compound; space group; system; functional; result
Ni₃Mo₂O₆; C2/m; -; r2SCAN+U; "shear modulus 86 GPa; Young's modulus 221 GPa"
ordered Mg₀.₅Hg₀.₅SnP₂; I-4; -; perturbation theory (r2SCAN); electronic permittivity, as AMSET was given it 10.5
Y₂TiO₅; Pnma; temperature: 300; Boltzmann equation in PET-MAD, on a structure that the potential relaxed and DFT didn't; "mean lattice thermal conductivity at 300 K by the Boltzmann equation in a learned potential 7.42 W/(m K); lattice thermal conductivity in its best direction at 300 K by the Boltzmann equation in a learned potential 10.91 W/(m K); lattice thermal conductivity in its worst direction at 300 K by the Boltzmann equation in a learned potential 5.03 W/(m K); ratio of the best direction's lattice thermal conductivity to the worst's at 300 K by the Boltzmann equation in a learned potential 2.17; mean lattice thermal conductivity with one isotope of each element at 300 K by the Boltzmann equation in a learned potential 7.43 W/(m K); mean width of the phonons, as a share of their frequency, at 300 K by the Boltzmann equation in a learned potential 1.98 %"
ScGeAsO₆; P312; -; HSE06; theoretical band gap 5.49 eV